Calculated properties

Compound  Space group  System  Theory  Result  experiment
Co8Ir15Zn9  P-6m2  -  r2SCAN  shear modulus 116 GPa; Young's modulus 301 GPa  -
tetragonal Cs<sub>4</sub>Li<sub>2</sub>MgHfAs<sub>4</sub>  I-42m, no. 121  -  optB86b-vdW  formation energy -0.75 eV/atom  -
monoclinic Gd<sub>8</sub>Si<sub>4</sub>O<sub>19</sub>  P2<sub>1</sub>, no. 4  -  HSE06  theoretical band gap with spin-orbit coupling 3.53 eV  -
Bi4KSb8Sn2Ti12  #191  -  r²SCAN+rVV10  flatness of the equilibrium shape 4.19; mean surface energy of the equilibrium shape 0.52 J/m²; formation energy of a 5 nm particle -0.320 eV per atom  -
Ta3InC2S2  P63/mmc  -  r2SCAN  volume 15.5 Å³/atom  -
LaIr2O6  P-31m  -  r2SCAN  net magnetic moment 0.00 μB/atom  -
monoclinic GaB<sub>4</sub>As<sub>5</sub>  C2, no. 5  -  HSE06 with spin-orbit coupling  excess of the least direct gap over the band gap by HSE06 with spin-orbit coupling 0.16 eV; narrowing of HSE06's band gap by spin-orbit coupling 0.06 eV  -
InTe  P63/mmc  -  r²SCAN+rVV10  density 5.65 g/cm³; energy above competing phases -41 meV/atom; cohesive energy 3.01 eV/atom  InTe (tetragonal, I4/mcm): density = 6.29 g/cm³
rhombohedral Ti<sub>3</sub>PdPt<sub>3</sub>AlGe<sub>4</sub>  R3m, no. 160  -  r2SCAN  bulk modulus 154 GPa  -
hexagonal GaTi<sub>4</sub>N<sub>3</sub>  P6<sub>3</sub>/mmc, no. 194  -  r2SCAN  net magnetic moment 0.00 μB/atom  -
Ti3TaOs5Ge  P21/m  (12-2) surface  r2SCAN  surface energy 2.64 J/m2  -
tetragonal Zr<sub>9</sub>S<sub>2</sub>(112) slab  I4<sub>1</sub>/amd, no. 141  -  r2SCAN  work function 3.61 eV  -
cubic Ni<sub>3</sub>CoO<sub>4</sub>  Pm-3m, no. 221  -  r²SCAN+U  net magnetic moment 0.00 μB/atom  -
orthorhombic SrSF  Cmce, no. 64  -  r2SCAN  volume 20.1 Å³/atom  -
monoclinic InSnTe<sub>3</sub>  P2<sub>1</sub>/m, no. 11  -  optB88-vdW  volume 32.4 Å³/atom  -
trigonal CsCu<sub>7</sub>  P-3m1, no. 164  -  r²SCAN+rVV10  formation energy 0.04 eV/atom  -
orthorhombic CsHfVO<sub>5</sub>  Pna2<sub>1</sub>, no. 33  -  r2SCAN  electron self-trapping energy 0.81 eV; depth of the self-trapped electron's level 1.85 eV; self-trapping energy of an electron on a metal or metalloid 0.81 eV  -
Cd4Te3Se  Pmn21  (010) surface  r2SCAN  surface energy 0.25 J/m2  -
orthorhombic FeCoSi(012) slab  Pnma, no. 62  -  r2SCAN  surface energy 1.90 J/m2  -
Ba2Al3O6  I-43m  -  r2SCAN  net magnetic moment 0.00 μB/atom  -
orthorhombic Nb<sub>2</sub>Ga<sub>2</sub>GeSi(001) slab  Pmma, no. 51  -  r2SCAN  surface energy 1.14 J/m2  -
monoclinic BaSrMg<sub>4</sub>Mn<sub>2</sub>Rh<sub>3</sub>Pd<sub>4</sub>  Cm, no. 8  -  r²SCAN+rVV10  net magnetic moment 0.00 μB/atom  -
triclinic LiCrF<sub>6</sub>  P-1, no. 2  -  r²SCAN+U+rVV10  volume 13.0 Å³/atom  -
rhombohedral In<sub>16</sub>Sn<sub>15</sub>TeO<sub>56</sub>  R-3m, no. 166  -  HSE06  theoretical band gap 0.00 eV  -
K2Zn3Bi3  P63/mcm  -  r²SCAN+rVV10  net magnetic moment 0.05 μB/atom  -
monoclinic Ta<sub>2</sub>FeOsAl<sub>2</sub>  C2/m, no. 12  -  r2SCAN  volume 14.9 Å³/atom  -
Cu9Mg2InSn4Te16  P-4  -  r2SCAN  volume 29.6 Å³/atom  -
hexagonal Sc<sub>2</sub>CSe  P6<sub>3</sub>/mmc, no. 194  -  r2SCAN  net magnetic moment 0.00 μB/atom  -
monoclinic ordered In<sub>0.5</sub>Al<sub>0.5</sub>Cl<sub>2</sub>  P2<sub>1</sub>/c, no. 14  -  r2SCAN  hole self-trapping energy 1.31 eV; depth of the self-trapped hole's level 2.93 eV  -
monoclinic BiOsSe(010) slab  P2<sub>1</sub>/c, no. 14  -  r2SCAN  surface energy 0.98 J/m2  -
orthorhombic germanium monoarsenide  Cmc2<sub>1</sub>, no. 36  -  r2SCAN  density 4.60 g/cm³; cohesive energy 3.43 eV/atom  GeAs (tetragonal high-pressure phase (distorted NaCl), quenched, I4mm): density = 6.1 g/cm³ (X-ray density)
monoclinic Ag<sub>2</sub>Au<sub>7</sub>Al<sub>3</sub>O<sub>6</sub>  C2/m, no. 12  -  r2SCAN  density 12.36 g/cm³; energy above competing phases 44 meV/atom; cohesive energy 4.59 eV/atom; states at Fermi level 0.15 per eV per atom  -